First-principles data

Within rev-vdW-DF2, dissociation of adsorbed MoF$_6$ into MoF$_5$* and F* on Si-terminated MoSi$_2$(112) (tetragonal phase) bearing 3.2 N(CH$_3$)$_2$ per nm² (A = 1.24 nm²) (remark: the saddle is mainly another motion than the bond's breaking) is found to have a Mo-F bond length in the transition state (breaking bond) of 2.25 angstrom, a TS imaginary mode frequency with a frozen slab (absolute value) of 34 cm^-1, a total net Bader charge of the adsorbed species in the TS geometry of -1.86 e and a zero-point energy correction to the forward activation energy of 0.00 eV.